Calculated properties

MgCuSn (F-43m), Li substituting for Mg, 1 in 8 by PBEsol -> substitution energy 0.19 eV
aluminum oxide (R3m), substitutional Zn on the Al site (6-fold site), 1/14 substitution by r2SCAN+rVV10 (remark: doubtful: it includes the strain energy of another functional's geometry) -> substitution energy 5.70 eV
Ge1 Si5 (C2/m), substitutional Sb on the Si site (site 2 of 5), 1/30 substitution by PET-OMAD-S (machine-learned potential) -> substitution energy 0.73 eV
K1 La1 O6 Ti2 (Amm2), substitutional Bi on the La site, 1/4 substitution by vdW-DF-cx (remark: doubtful: it includes the strain energy of another functional's geometry) -> substitution energy 6.89 eV
Se1 Te7 W4 (Pm), substitutional Mo on the W site (site 1 of 4), 1/8 substitution by r2SCAN (remark: doubtful: it includes the strain energy of another functional's geometry) -> substitution energy -0.65 eV
Cd1 Pb1 Te2 (R-3m), substitutional Bi on the Te site, 1/14 substitution by PBE -> substitution energy 1.30 eV
HCdOCl (P63mc), S substituting for Cl, 1 in 8 by PET-OMat-S (machine-learned potential) -> substitution energy 2.56 eV
SnSi3 (R3m), P substituting for Si (next to 4 Si), 1 in 21 by PBEsol (remark: doubtful: it includes the strain energy of another functional's geometry) -> substitution energy 0.48 eV
Ba1 Pt2 S3 (P41212), substitutional Y on the Ba site, 1/4 substitution by PW91 (remark: doubtful: it includes the strain energy of another functional's geometry) -> substitution energy 1.55 eV
cubic strontium fluoride, substitutional In on the Sr site, 1/8 substitution by PBE+D3 (remark: doubtful: it includes the strain energy of another functional's geometry) -> substitution energy 5.98 eV
A15 Ti3Ir (Pm-3n), Fe substituting for Ir, 1 in 8 by r2SCAN -> substitution energy 2.98 eV
As1 Bi1 Si1 Zn1 (R3m), substitutional Sn on the As site, 1/7 substitution by PET-MAD-S 1.6 (machine-learned potential) -> substitution energy 1.66 eV
Mo1 S2 Se2 Ta1 (P3m1), substitutional Bi on the Se site (next to 3 Mo), 1/8 substitution by rVV10 -> substitution energy 1.93 eV
Al1 As3 In3 P1 (P3m1), substitutional Cd on the In site (site 3 of 3), 1/12 substitution by PBEsol -> substitution energy 0.73 eV
hexagonal pentatitanium trisilicide, substitutional Ge on the Si site, 1/12 substitution by revPBE (remark: doubtful: it includes the strain energy of another functional's geometry) -> substitution energy 0.24 eV
Hf8C5 (R-3m), Ti substituting for Hf (3-fold site), 1 in 16 by PBEsol (remark: doubtful: it includes the strain energy of another functional's geometry) -> substitution energy 0.12 eV
S5 Se3 W4 (P3m1), substitutional Ta on the W site (site 4 of 4), 1/12 substitution by MACE-MPA-0 (machine-learned potential) (remark: doubtful: it includes the strain energy of another functional's geometry) -> substitution energy -0.63 eV
rutile SnO2 (P42/mnm), In substituting for Sn, under +3% of biaxial strain in the (001) plane, 1 in 8 by MACE-MPA-0 (machine-learned potential) -> substitution energy 1.41 eV
C2 Si1 Ta1 (P3m1), substitutional Sc on the Ta site (site 1 of 4), 1/12 substitution by MACE-MPA-0 (machine-learned potential) -> substitution energy -0.49 eV
cobalt (Fd-3m), substitutional Ag (16-fold site), 1/24 substitution by revPBE (remark: doubtful: it includes the strain energy of another functional's geometry) -> substitution energy 0.91 eV
A-type lanthana, substitutional P on the O site (6-fold site), +1.5% (0001) epitaxial strain, dopant fraction 1/18 by PBE+D3 (remark: doubtful: it includes the strain energy of another functional's geometry) -> substitution energy 5.70 eV
rutile vanadium dioxide, substitutional Cl on the O site, 1/16 substitution by PBE (remark: doubtful: it includes the strain energy of another functional's geometry) -> substitution energy 2.52 eV
RbKSe3 (P1), Te substituting for Se (site 2 of 4), 1 in 18 by PBEsol -> substitution energy 0.40 eV
Hf1 Pt1 Se3 Te1 (P3m1), substitutional Ti on the Hf site, 1/4 substitution by PBE+D3(BJ) -> substitution energy 0.80 eV
gallium antimonide, substitutional In on the Ga site, 1/16 substitution by PBE -> substitution energy 0.17 eV
CaF2-type cobalt disilicide, substitutional Pt on the Co site, 1/8 substitution by vdW-DF-cx (remark: doubtful: it includes the strain energy of another functional's geometry) -> substitution energy 0.28 eV
Bi1 Pt1 Te1 (P213), substitutional Cl on the Te site, 1/8 substitution by SCAN (remark: doubtful: it includes the strain energy of another functional's geometry) -> substitution energy 0.40 eV
PZT 50/50 (P4mm), substitutional Nb on the Zr site, 1/4 substitution by PBE (remark: doubtful: it includes the strain energy of another functional's geometry) -> substitution energy 2.28 eV
CaHf2O5 (Cmcm), N substituting for O (next to 2 Ca and 2 Hf), 1 in 20 by MACE-MPA-0 (machine-learned potential) -> substitution energy 4.95 eV
tantalum ditelluride (P63/mmc), substitutional Se on the Te site, 1/16 substitution by optB88-vdW (remark: doubtful: it includes the strain energy of another functional's geometry) -> substitution energy -0.84 eV
Al1 N5 Sc2 Y2 (R3m), substitutional S on the N site (next to 6 Y), 1/15 substitution by MACE-MPA-0 (machine-learned potential) -> substitution energy 0.73 eV
Ag3 Sb1 (Pmm2), substitutional Cd on the Ag site (site 3 of 3), 1/24 substitution by LAK (remark: doubtful: it includes the strain energy of another functional's geometry) -> substitution energy -0.15 eV